According to r2SCAN meta-GGA, orthorhombic Sc<sub>4</sub>CuS<sub>2</sub> [Cmcm] has an unscreened Drude plasma energy of 2.29 eV, a smallest principal Drude plasma energy ħω_p of 1.69 eV, an energy of the lowest plasmon mode of 13.14 eV, a −Re(ε)/Im(ε) at a wavelength of 633 nm of 0.09, an absorptance averaged over the solar spectrum in the opaque limit of 50 % and a visible light transmittance of a 10 nm film of 43 %.
At the r2SCAN meta-GGA level, orthorhombic Ba<sub>2</sub>SrCa [Pmmm] shows an unscreened Drude plasma energy of 2.21 eV, a smallest principal Drude plasma energy ħω_p of 2.06 eV, an energy of the lowest plasmon mode of 7.19 eV, a −Re(ε)/Im(ε) at a wavelength of 633 nm of 0.79, an absorptance averaged over the solar spectrum in the opaque limit of 42 % and a visible light transmittance of a 10 nm film of 54 %.
At the r2SCAN meta-GGA level, trigonal La<sub>3</sub>Ni<sub>2</sub>Rh<sub>2</sub>As<sub>4</sub> [P-3m1] shows an unscreened Drude plasma energy of 3.28 eV, a smallest principal Drude plasma energy ħω_p of 0.59 eV, an energy of the lowest plasmon mode of 14.71 eV, an absorptance averaged over the solar spectrum in the opaque limit of 52 %, a visible light transmittance of a 10 nm film of 34 % and a width of the energy range where the principal components of Re ε differ in sign of 0.33 eV.
According to r2SCAN meta-GGA, HfZr2NiAu2Al3 [Amm2] has an unscreened Drude plasma energy of 2.36 eV, a smallest principal Drude plasma energy ħω_p of 1.55 eV, an energy of the lowest plasmon mode of 15.80 eV, an absorptance averaged over the solar spectrum in the opaque limit of 44 %, a visible light transmittance of a 10 nm film of 22 % and a width of the energy range where the principal components of Re ε differ in sign of 0.00 eV.
At the r2SCAN meta-GGA level, BaMg2Si2 [P21/m] shows an unscreened Drude plasma energy of 2.12 eV, a smallest principal Drude plasma energy ħω_p of 0.50 eV, an energy of the lowest plasmon mode of 11.90 eV, an absorptance averaged over the solar spectrum in the opaque limit of 54 %, a visible light transmittance of a 10 nm film of 22 % and a width of the energy range where the principal components of Re ε differ in sign of 0.09 eV.
According to r2SCAN meta-GGA, Y3Pd2Ag3 [P-62m] has an unscreened Drude plasma energy of 3.88 eV, a smallest principal Drude plasma energy ħω_p of 3.73 eV, an energy of the lowest plasmon mode of 10.81 eV, a −Re(ε)/Im(ε) at a wavelength of 633 nm of 0.49, an absorptance averaged over the solar spectrum in the opaque limit of 39 % and a visible light transmittance of a 10 nm film of 39 %.
At the r2SCAN meta-GGA level, monoclinic Sc<sub>6</sub>P<sub>2</sub>O [P2<sub>1</sub>/c] shows an unscreened Drude plasma energy of 1.47 eV, a smallest principal Drude plasma energy ħω_p of 1.39 eV, an energy of the lowest plasmon mode of 15.93 eV, a −Re(ε)/Im(ε) at a wavelength of 633 nm of 0.00, an absorptance averaged over the solar spectrum in the opaque limit of 53 % and a visible light transmittance of a 10 nm film of 41 %.
According to r²SCAN+rVV10, hexagonal SrAl [P6<sub>3</sub>/mmc] has an unscreened Drude plasma energy of 2.24 eV, a smallest principal Drude plasma energy ħω_p of 1.54 eV, an energy of the lowest plasmon mode of 9.94 eV, a −Re(ε)/Im(ε) at a wavelength of 633 nm of 0.23, an absorptance averaged over the solar spectrum in the opaque limit of 46 % and a visible light transmittance of a 10 nm film of 38 %.
According to r2SCAN meta-GGA, tetragonal Pd<sub>12</sub>CuSn<sub>3</sub> [P4/mmm] has an unscreened Drude plasma energy of 2.91 eV, a smallest principal Drude plasma energy ħω_p of 2.61 eV, a −Re(ε)/Im(ε) at a wavelength of 633 nm of 0.35, an absorptance averaged over the solar spectrum in the opaque limit of 35 %, a visible light transmittance of a 10 nm film of 19 % and a width of the energy range where the principal components of Re ε differ in sign of 0.00 eV.
According to r2SCAN meta-GGA, cubic Ag<sub>6</sub>InO<sub>8</sub>Cl [Fm-3m] has an unscreened Drude plasma energy of 1.86 eV, an energy of the lowest plasmon mode of 9.52 eV, an absorptance averaged over the solar spectrum in the opaque limit of 67 %, a visible light transmittance of a 10 nm film of 49 % and an avg. Im ε<sub>inter</sub> for λ from 800 to 2500 nm of 5.5.
According to r2SCAN meta-GGA, CoZn [P4/mmm] has an unscreened Drude plasma energy of 3.78 eV, a smallest principal Drude plasma energy ħω_p of 3.41 eV, an energy of the lowest plasmon mode of 15.05 eV, a −Re(ε)/Im(ε) at a wavelength of 633 nm of 0.26, an absorptance averaged over the solar spectrum in the opaque limit of 40 % and a visible light transmittance of a 10 nm film of 27 %.
At the r2SCAN meta-GGA level, orthorhombic CaCoGe<sub>2</sub> [Cmcm] shows an unscreened Drude plasma energy of 4.43 eV, a smallest principal Drude plasma energy ħω_p of 3.43 eV, an energy of the lowest plasmon mode of 15.62 eV, a −Re(ε)/Im(ε) at a wavelength of 633 nm of 0.29, an absorptance averaged over the solar spectrum in the opaque limit of 45 % and a visible light transmittance of a 10 nm film of 45 %.
According to r2SCAN meta-GGA, tetragonal Ba<sub>2</sub>MgGa<sub>7</sub> [P-4m2] has an unscreened Drude plasma energy of 3.65 eV, a smallest principal Drude plasma energy ħω_p of 2.11 eV, an energy of the lowest plasmon mode of 11.96 eV, an absorptance averaged over the solar spectrum in the opaque limit of 40 %, a visible light transmittance of a 10 nm film of 18 % and a width of the energy range where the principal components of Re ε differ in sign of 0.00 eV.
At the r2SCAN meta-GGA level, cubic MoFe<sub>3</sub> [Fm-3m] shows an unscreened Drude plasma energy of 4.50 eV, an energy of the lowest plasmon mode of 16.12 eV, an absorptance averaged over the solar spectrum in the opaque limit of 39 %, a visible light transmittance of a 10 nm film of 15 % and an avg. Im ε<sub>inter</sub> for λ from 800 to 2500 nm of 45.
At the r2SCAN meta-GGA level, rhombohedral IrPt<sub>2</sub>Cu [R-3m] shows an unscreened Drude plasma energy of 6.14 eV, a smallest principal Drude plasma energy ħω_p of 4.35 eV, a −Re(ε)/Im(ε) at a wavelength of 633 nm of 0.87, an absorptance averaged over the solar spectrum in the opaque limit of 22 %, a visible light transmittance of a 10 nm film of 17 % and a width of the energy range where the principal components of Re ε differ in sign of 0.00 eV.
According to r2SCAN meta-GGA, orthorhombic Sr<sub>3</sub>Pt<sub>4</sub>Zn<sub>4</sub> [Immm] has an unscreened Drude plasma energy of 3.95 eV, a smallest principal Drude plasma energy ħω_p of 3.58 eV, an energy of the lowest plasmon mode of 6.80 eV, a −Re(ε)/Im(ε) at a wavelength of 633 nm of 0.20, an absorptance averaged over the solar spectrum in the opaque limit of 43 % and a visible light transmittance of a 10 nm film of 33 %.